DFT results

| Compound | Case | Functional | Remark | Result |
|---|---|---|---|---|
| amorphous form of InGaZnO4 | Ga atom (with a share of the trapped electrons; neighbours O at 1.84, 1.87 and 1.88 Å; nearest metal In at 2.63 Å; 5.1 Å from the defect) at interstitial H (charge -1; as a hydroxyl; nearest metals Zn at 2.3 Å, Ga at 2.3 Å, In at 2.6 Å, Ga at 2.7 Å and Ga at 3.2 Å) | r²SCAN | not checked against measurements; a learned potential made the glass; it may ionize in a larger cell; metals trap two of the electrons, and in HSE06 such forms are almost never as stable as charge +1; includes a lasting rearrangement of the glass; without the cell's charged background, about 0.2 eV higher per unit of positive charge; with the core hole its sign may differ | Ga 1s binding energy shift in the initial-state approximation, relative to the Ga mean in the pristine film -0.28 eV; initial-state gallium 1s core-electron binding energy minus that of the same atom without the defect -0.14 eV |
| alpha-quartz SiO2 | Hf_Si–Vac_O complex, charge -1, spin 1/2, about C1 symmetry, nucleus: O with 2 Si at 1.60 to 1.62 Å, 3.58 Å from the atom with the most spin | HSE | a lower, rearranged state exists | local p-channel spin population (PAW-sphere projection) 0.004 electrons |